crystal & symmetry & case & functional & remark & result & experiment \\
\hline
Au1 Li1 Ti1 & I4mm & - & SevenNet-0 (machine-learned potential) & not the ground state & G$_{Hill}$ 11.94 GPa; Young's modulus (Voigt–Reuss–Hill average) 34.07 GPa; elastic stiffness coefficient c$_{11}$ 102.2 GPa; elastic stiffness coefficient c$_{12}$ 101.5 GPa; elastic stiffness coefficient c$_{13}$ 68.16 GPa; elastic stiffness coefficient c$_{33}$ 72.25 GPa & - \\
Cl6 Fr2 In1 K1 & Fm-3m & - & PBEsol & - & G$_{Hill}$ 8.08 GPa; Young's modulus (Voigt–Reuss–Hill average) 21.22 GPa; elastic stiffness coefficient c$_{11}$ 42.02 GPa; elastic stiffness coefficient c$_{12}$ 7.45 GPa; elastic stiffness coefficient c$_{44}$ 4.58 GPa & - \\
Au1 Cu4 La1 & F-43m & - & PBEsol & - & G$_{Hill}$ 37.16 GPa; Young's modulus (Voigt–Reuss–Hill average) 101.3 GPa; elastic stiffness coefficient c$_{11}$ 172.9 GPa; elastic stiffness coefficient c$_{12}$ 98.18 GPa; elastic stiffness coefficient c$_{44}$ 37.04 GPa; ν$_{VRH}$ 0.363 & - \\
RhCu11 & C2/m & - & PET-OMat-S (machine-learned potential) & - & G$_{Hill}$ 51.41 GPa; Young's modulus (Voigt–Reuss–Hill average) 138.4 GPa; ν$_{VRH}$ 0.346; longitudinal sound velocity v$_{l}$ (polycrystalline) 4.864 km/s; polycrystalline shear wave velocity 2.363 km/s; elastic-constant Debye temperature T$_{D}$ 344.8 K & - \\
LaH2Br & R-3m & - & r2SCAN+D3(BJ) & - & G$_{Hill}$ 21.07 GPa; Young's modulus (Voigt–Reuss–Hill average) 52.37 GPa; elastic stiffness coefficient c$_{11}$ 110.3 GPa; elastic stiffness coefficient c$_{12}$ 29.83 GPa; elastic stiffness coefficient c$_{13}$ 9.27 GPa & - \\
Mg2 O8 P2 Sr1 & P-3 & - & r2SCAN & - & G$_{Hill}$ 29.16 GPa; Young's modulus (Voigt–Reuss–Hill average) 78.27 GPa; elastic stiffness coefficient c$_{11}$ 128.9 GPa; elastic stiffness coefficient c$_{12}$ 62.80 GPa; elastic stiffness coefficient c$_{13}$ 61.54 GPa & - \\
VTiAs2 & Pmc21 & on the lattice of VCrAs2 & MACE-MPA-0 (machine-learned potential) & - & G$_{Hill}$ 73.15 GPa; Young's modulus (Voigt–Reuss–Hill average) 195.7 GPa; ν$_{VRH}$ 0.337; longitudinal sound velocity v$_{l}$ (polycrystalline) 6.611 km/s; polycrystalline shear wave velocity 3.275 km/s; elastic-constant Debye temperature T$_{D}$ 442.4 K & - \\
Al4 Co3 & I4/mmm & - & SevenNet-l3i5 (machine-learned potential) & - & G$_{Hill}$ 43.54 GPa; Young's modulus (Voigt–Reuss–Hill average) 120.4 GPa; elastic stiffness coefficient c$_{11}$ 186.7 GPa; elastic stiffness coefficient c$_{12}$ 181.7 GPa; elastic stiffness coefficient c$_{13}$ 136.6 GPa; elastic stiffness coefficient c$_{33}$ 259.9 GPa & - \\
SrAgIn & P-62m & - & PET-MAD-S 1.6 (machine-learned potential) & - & G$_{Hill}$ 19.80 GPa; Young's modulus (Voigt–Reuss–Hill average) 50.75 GPa; elastic stiffness coefficient c$_{11}$ 59.37 GPa; elastic stiffness coefficient c$_{12}$ 20.61 GPa; elastic stiffness coefficient c$_{13}$ 32.93 GPa; elastic stiffness coefficient c$_{33}$ 58.26 GPa & - \\
Mn4Fe2GaGe & Pmmm & - & PET-OMat-S (machine-learned potential) & doubtful: it relaxed to a cell whose proportions differ from the given one's by over 8% & G$_{Hill}$ 60.75 GPa; Young's modulus (Voigt–Reuss–Hill average) 160.1 GPa; ν$_{VRH}$ 0.317; longitudinal sound velocity v$_{l}$ (polycrystalline) 5.284 km/s; polycrystalline shear wave velocity 2.733 km/s; elastic-constant Debye temperature T$_{D}$ 396.9 K & - \\
B2 Ba1 In2 O7 & Cmcm & - & SevenNet-l3i5 (machine-learned potential) & - & G$_{Hill}$ 17.01 GPa; Young's modulus (Voigt–Reuss–Hill average) 47.10 GPa; ν$_{VRH}$ 0.384; longitudinal sound velocity v$_{l}$ (polycrystalline) 4.390 km/s; polycrystalline shear wave velocity 1.903 km/s; elastic-constant Debye temperature T$_{D}$ 261.0 K & - \\
CsAgSe & Cmcm & - & r2SCAN & - & G$_{Hill}$ 5.72 GPa; Young's modulus (Voigt–Reuss–Hill average) 15.16 GPa; ν$_{VRH}$ 0.324; longitudinal sound velocity v$_{l}$ (polycrystalline) 2.238 km/s; polycrystalline shear wave velocity 1.142 km/s & - \\
Co4 Cu1 Pt1 & Pmm2 & - & SevenNet-0 (machine-learned potential) & - & G$_{Hill}$ 51.52 GPa; Young's modulus (Voigt–Reuss–Hill average) 142.1 GPa; ν$_{VRH}$ 0.379; longitudinal sound velocity v$_{l}$ (polycrystalline) 4.778 km/s; polycrystalline shear wave velocity 2.111 km/s; elastic-constant Debye temperature T$_{D}$ 311.3 K & - \\
Nb1 Ru2 Ta3 & P-1 & - & MACE-MPA-0 (machine-learned potential) & - & G$_{Hill}$ 73.00 GPa; Young's modulus (Voigt–Reuss–Hill average) 200.5 GPa; maximum phonon frequency at Γ (simulation cell) 228.6 cm-1; configurational energy (Amm2 ordering taken as zero) 1.826 meV per atom; ν$_{VRH}$ 0.373; longitudinal sound velocity v$_{l}$ (polycrystalline) 5.086 km/s & - \\
As1 I1 Te1 & C2/m & - & vdW-DF3-opt1 & - & G$_{Hill}$ 9.45 GPa; Young's modulus (Voigt–Reuss–Hill average) 25.01 GPa; energy per atom referenced to the P3m1 structure 15.39 meV per atom; ν$_{VRH}$ 0.323 & - \\
As2 K2 Li1 Rb3 & R-3m & on the lattice of Rb3K2LiSb2 & PBEsol & - & G$_{Hill}$ 4.64 GPa; Young's modulus (Voigt–Reuss–Hill average) 11.53 GPa; elastic stiffness coefficient c$_{11}$ 16.95 GPa; elastic stiffness coefficient c$_{12}$ 6.66 GPa; elastic stiffness coefficient c$_{13}$ 1.89 GPa & - \\
Ag2B2S3Se & P1 & P1 order with 42% unlike pairs & PET-OMat-S+D3(BJ) (machine-learned potential) & - & G$_{Hill}$ 25.99 GPa; Young's modulus (Voigt–Reuss–Hill average) 70.99 GPa; maximum phonon frequency at Γ (simulation cell) 690.5 cm-1; energy difference ΔE with respect to the C2 arrangement having 46% dissimilar-atom pairs 4.140 meV per atom; ν$_{VRH}$ 0.366; longitudinal sound velocity v$_{l}$ (polycrystalline) 4.841 km/s & - \\
I2 S1 Sr2 & P-3m1 & - & PET-OMat-S+D3(BJ) (machine-learned potential) & - & G$_{Hill}$ 10.74 GPa; Young's modulus (Voigt–Reuss–Hill average) 27.34 GPa; elastic stiffness coefficient c$_{11}$ 43.15 GPa; elastic stiffness coefficient c$_{12}$ 12.71 GPa; elastic stiffness coefficient c$_{13}$ 11.68 GPa; elastic stiffness coefficient c$_{33}$ 27.03 GPa & - \\
Ca1 P1 Te1 Y1 & R3m & on the lattice of CaLaPTe & SevenNet-0 (machine-learned potential) & - & G$_{Hill}$ 24.30 GPa; Young's modulus (Voigt–Reuss–Hill average) 61.40 GPa; elastic stiffness coefficient c$_{11}$ 74.66 GPa; elastic stiffness coefficient c$_{12}$ 26.40 GPa; elastic stiffness coefficient c$_{13}$ 26.70 GPa; elastic stiffness coefficient c$_{33}$ 79.93 GPa & - \\
O8 Sn1 Ti2 Zn2 & C2/m & - & PBEsol & - & G$_{Hill}$ 43.76 GPa; Young's modulus (Voigt–Reuss–Hill average) 119.0 GPa; ν$_{VRH}$ 0.360; longitudinal sound velocity v$_{l}$ (polycrystalline) 6.177 km/s; polycrystalline shear wave velocity 2.892 km/s & - \\
Al1 Ir1 Rh1 Ti1 & I-4m2 & - & PET-MAD-S 1.6 (machine-learned potential) & - & G$_{Hill}$ 90.10 GPa; Young's modulus (Voigt–Reuss–Hill average) 235.0 GPa; elastic stiffness coefficient c$_{11}$ 295.4 GPa; elastic stiffness coefficient c$_{12}$ 138.6 GPa; elastic stiffness coefficient c$_{13}$ 161.2 GPa; elastic stiffness coefficient c$_{33}$ 287.9 GPa & - \\
Ag6 Cd1 Ga1 & P4/mmm & - & PET-OMat-S (machine-learned potential) & - & G$_{Hill}$ 17.77 GPa; Young's modulus (Voigt–Reuss–Hill average) 49.56 GPa; elastic stiffness coefficient c$_{11}$ 86.04 GPa; elastic stiffness coefficient c$_{12}$ 74.91 GPa; elastic stiffness coefficient c$_{13}$ 72.96 GPa; elastic stiffness coefficient c$_{33}$ 89.98 GPa & - \\
Al3 As1 Ga1 P3 & P3m1 & - & PBEsol+D3(BJ) & - & G$_{Hill}$ 43.17 GPa; Young's modulus (Voigt–Reuss–Hill average) 111.2 GPa; elastic stiffness coefficient c$_{11}$ 151.8 GPa; elastic stiffness coefficient c$_{12}$ 62.40 GPa; elastic stiffness coefficient c$_{13}$ 46.28 GPa & - \\
ScSeCl & Pmmn & - & rev-vdW-DF2 & - & G$_{Hill}$ 17.76 GPa; Young's modulus (Voigt–Reuss–Hill average) 44.74 GPa; median of the optical transition energies 4.415 eV; ν$_{VRH}$ 0.260 & - \\
C3 Mn2 V2 & C2/m & - & PET-OMat-S (machine-learned potential) & - & G$_{Hill}$ 118.4 GPa; Young's modulus (Voigt–Reuss–Hill average) 295.1 GPa; ν$_{VRH}$ 0.246; longitudinal sound velocity v$_{l}$ (polycrystalline) 7.666 km/s; polycrystalline shear wave velocity 4.448 km/s; elastic-constant Debye temperature T$_{D}$ 686.2 K & - \\
Cl1 Rb1 & Fm-3m & on the lattice of KCl & vdW-DF2 & - & G$_{Hill}$ 11.07 GPa; Young's modulus (Voigt–Reuss–Hill average) 30.25 GPa; elastic stiffness coefficient c$_{11}$ 92.61 GPa; elastic stiffness coefficient c$_{12}$ 10.19 GPa; elastic stiffness coefficient c$_{44}$ 2.57 GPa & unstrained Cl1 Rb1 (NaCl structure, Fm-3m): C11 = 36.34 GPa (single crystal, 298 K, adiabatic, ultrasonic); unstrained Cl1 Rb1 (cubic, Fm-3m): Young's modulus = 21 GPa (polycrystal, 293 K); unstrained Cl1 Rb1 (rock salt, Fm-3m): shear modulus = 7.69 GPa (300 K, Hill average of single-crystal elastic constants, resonance), C12 = 6.2 GPa (single crystal); unstrained Cl1 Rb1 (rocksalt, Fm-3m): C44 = 4.8 GPa \\
In3Al5N7P & P3m1 & - & PET-OMAD-S (machine-learned potential) & - & G$_{Hill}$ 52.18 GPa; Young's modulus (Voigt–Reuss–Hill average) 140.0 GPa; elastic stiffness coefficient c$_{11}$ 211.2 GPa; elastic stiffness coefficient c$_{12}$ 93.82 GPa; elastic stiffness coefficient c$_{13}$ 123.2 GPa; elastic stiffness coefficient c$_{33}$ 235.4 GPa & - \\
Nb1 V4 Zr1 & Cm & - & PET-OMAD-S (machine-learned potential) & - & G$_{Hill}$ 14.37 GPa; Young's modulus (Voigt–Reuss–Hill average) 41.73 GPa; ν$_{VRH}$ 0.452; longitudinal sound velocity v$_{l}$ (polycrystalline) 4.818 km/s; polycrystalline shear wave velocity 1.430 km/s; elastic-constant Debye temperature T$_{D}$ 195.6 K & - \\
As1 Mg2 P3 Pb2 & C2 & - & PBEsol & - & G$_{Hill}$ 20.79 GPa; Young's modulus (Voigt–Reuss–Hill average) 54.87 GPa; ν$_{VRH}$ 0.320; longitudinal sound velocity v$_{l}$ (polycrystalline) 4.012 km/s; polycrystalline shear wave velocity 2.066 km/s & - \\
Hg1 K2 Se4 Si1 & I-42m & - & MACE-MPA-0+D3(BJ) (machine-learned potential) & - & G$_{Hill}$ 10.26 GPa; Young's modulus (Voigt–Reuss–Hill average) 27.17 GPa; elastic stiffness coefficient c$_{11}$ 40.90 GPa; elastic stiffness coefficient c$_{12}$ 17.43 GPa; elastic stiffness coefficient c$_{13}$ 10.14 GPa; elastic stiffness coefficient c$_{33}$ 81.03 GPa & - \\
Al2 Ga1 P3 & P3m1 & - & PET-OMat-S (machine-learned potential) & - & G$_{Hill}$ 48.22 GPa; Young's modulus (Voigt–Reuss–Hill average) 120.4 GPa; elastic stiffness coefficient c$_{11}$ 152.4 GPa; elastic stiffness coefficient c$_{12}$ 47.83 GPa; elastic stiffness coefficient c$_{13}$ 38.59 GPa; elastic stiffness coefficient c$_{33}$ 161.6 GPa & - \\
Ge1 Ni1 Rh1 Si3 & P2/m & - & PET-OMat-S (machine-learned potential) & - & G$_{Hill}$ 27.22 GPa; Young's modulus (Voigt–Reuss–Hill average) 76.76 GPa; maximum phonon frequency at Γ (simulation cell) 347.7 cm-1; configurational energy (Pm ordering taken as zero) 12.55 meV per atom; ν$_{VRH}$ 0.410; longitudinal sound velocity v$_{l}$ (polycrystalline) 5.497 km/s & - \\